First-principles data

Task: estimate the vdW-DF3-opt2 result for RbLiCdSe₂ (I4̄m2, #119).
Answer: mean electron mass 0.17 m_e

Task: estimate the r2SCAN result for an ultrathin sheet of ScSb₃Se₄Te₂ (+3% in-plane uniaxial strain perpendicular to the shortest lattice vector) (remark: doubtful).
Answer: electron affinity 4.79 eV